When Ba3GaS4Cl in Pnma is calculated with r2SCAN+rVV10, the me* along b is 0.70 m_0, the electron effective mass me* along the c direction is 0.76 m_0 and the electron m* (∥ a) is 0.78 m_0.